Computed values

| Compound | Space group | System | Functional | Cubic forces at classical thermal displacements percent of harmonic | Four phonon percent of heat carrying phonons scattering | Tunnelling percent of conductivity |
|---|---|---|---|---|---|---|
| K5La4Si4O16F | I-4, no. 82 | for T = 300 K | r2SCAN meta-GGA | 16 | 7 | 22 |
| MgPtTeO6 | P4_2nm, no. 102 | for T = 600 K | r2SCAN meta-GGA | 18 | 10 | 4 |
| BaNd2PtO5 | P4/mbm | at 300 K | r2SCAN meta-GGA | 15 | 11 | 14 |
| Cu2GaAlSe4 | I-42m, no. 121 | for T = 300 K | r2SCAN meta-GGA | 21 | 16 | 2 |
| SrGaTaO5 | C2/c | at 300 K | r2SCAN meta-GGA | 16 | 10 | 11 |
| SrCa3Se4 | Cmmm, no. 65 | for T = 600 K | r2SCAN+rVV10 | 26 | 18 | 6 |
| Ag2MgP2S6 | C2/c | at 300 K | r2SCAN+rVV10 | 18 | 29 | 13 |
| α-iron oxyhydroxide | - | for T = 300 K | r2SCAN+U | 18 | 4 | 2 |
| Ga2TeSe2 | Cc, no. 9 | for T = 300 K | r2SCAN+rVV10 | 18 | 21 | 2 |
| CaSc2S4 | Pnma | at 600 K | r2SCAN meta-GGA | 24 | 21 | 29 |
| Sr2AgAuO4 | C2/m | at 600 K | r2SCAN meta-GGA | 30 | 14 | 9 |
| AgMgZn2Se4 | I-42m, no. 121 | for T = 300 K | r2SCAN+rVV10 | 26 | 22 | 6 |
| rhombohedral iron(III) fluoride | R-3c, no. 167 | for T = 300 K | r2SCAN+U | 20 | 11 | 7 |
| Ba3Zr2VO9 | C2/m, no. 12 | for T = 300 K | r2SCAN+U | 14 | 7 | 14 |
| Al5O3N3 | Pmm2, no. 25 | for T = 600 K | r2SCAN meta-GGA | 18 | 10 | 1 |
| Sr2ZrO4 | Pbam, no. 55 | for T = 300 K | r2SCAN meta-GGA | 16 | 7 | 6 |